Calculated properties

At the r2SCAN on HSE06 geometries level, Os on Al's site in α-Al2O3 in R-3c (charge -2, spin 1/2, about C1 symmetry, nucleus: O with 3 Al at 1.75 to 1.86 Å and 1 Os at 2.28 Å, 2.28 Å from the atom with the most spin) (remark: this charge is never the stable one; in a test radical the isotropic part was over 25% off the all-electron value) shows an isotropic ¹⁷O hyperfine constant A_iso of -118 MHz and a ¹⁷O dipolar hyperfine coupling T (A∥ = a_iso + 2T) of -12.7 MHz.

At the r2SCAN on HSE06 geometries level, Si incorporated on the Zr sublattice paired with Sr incorporated on the Zr sublattice (Si_Zr–Sr_Zr) in monoclinic zirconium dioxide in P2_1/c, monoclinic (charge -1, spin 1/2, about C1 symmetry, nucleus: O with 1 O at 2.11 Å and 3 Zr at 2.17 to 2.27 Å, with the most spin) (remark: this charge is never the stable one; in a test radical the isotropic part was over 25% off the all-electron value) shows an isotropic ¹⁷O hyperfine constant A_iso of -105 MHz and a ¹⁷O dipolar hyperfine coupling T (A∥ = a_iso + 2T) of -101 MHz.

According to PBEsol on HSE06 geometries, Sr on Hf's site next to Sr on Hf's site in HfO2 in Pca21 (charge -1, spin 1/2, about C1 symmetry, nucleus: O with 1 O at 1.46 Å, 2 Hf at 2.08 to 2.56 Å and 2 Sr at 2.38 to 2.51 Å, part of the defect, 3.41 Å from the atom with the most spin) (remark: the electron may be partly the host's own) has an isotropic ¹⁷O hyperfine constant A_iso of 0.08 MHz, a ¹⁷O dipolar hyperfine coupling T (A∥ = a_iso + 2T) of -0.09 MHz, a ¹⁷O NQCC of -18.3 MHz and an atomic spin population (Voronoi partitioning) of 0.001 electrons.